Simulation summary

Measurements on NbC (Fm-3m) find a work function of 3.8 eV.
Q: What does r2SCAN give for the (001) surface of rock-salt NbC (space group Fm-3m) (13.4 Å film)?
A: The work function φ is 3.63 eV.

Task: estimate the LDA result for the Li₃Cd (110) surface (space group Fm-3m) (7.0 Å film).
Answer: work function φ 3.14 eV

Q: What does LDA give for the MnNiS₂ (10-10) surface (space group R-3m) (3.8 Å film)?
A: The work function φ is 5.32 eV.

Task: estimate the LDA result for the MoP (10-10) surface (space group P6₃/mmc) (5.5 Å film).
Answer: work function φ 4.99 eV